| Compound | Space group | Case | Theory | Remark | Result |
|---|---|---|---|---|---|
| Al vacancy on the Al/Cu-terminated (100) surface of C2/m CuAl | - | lowest-energy termination of the ideal cut, indices refer to the β = 125° cell | RPBE + transition-state theory with r2SCAN vibrations | the same calculation in r2SCAN missed its lab check on pure metals' adatoms; its lowest form is Al vacancy plus Cu vacancy plus Cu adatom; this ideal face wouldn't be stable in equilibrium | decimal logarithm of the defect diffusivity in cm²/s for surface migration across [01̄0] at 300 °C -14.2; log₁₀ δD (surface mass transport, cm³/s, 100 °C, across [01̄0], stoichiometric) -37.7; log₁₀ δD (surface mass transport, cm³/s, 300 °C, across [01̄0], stoichiometric) -27.2; log₁₀ δD (surface mass transport, cm³/s, 400 °C, across [01̄0], stoichiometric) -24.3 |
| titanium disilicide (TiSi₂) | Fddd | Ti–Si vacancy pair, a shortest, b intermediate, c longest | r2SCAN + transition-state theory with r2SCAN vibrations | this method missed its lab check on diffusion in compounds; a lower path may exist | base-10 logarithm of the b-axis defect diffusivity in cm²/s at 300 °C -16.0 |
| Cu2Al3 | P-3m1 | Cu on Al's site paired with one Al vacancy | PBEsol + transition-state theory with r2SCAN vibrations | the same calculation in r2SCAN missed its lab check on diffusion in compounds; its lowest form is Cu vacancy plus 2 × Cu on Al's site; a lower path may exist | lg D of the migrating defect in the [001] direction (c axis), D in cm² s⁻¹, 300 °C -13.7 |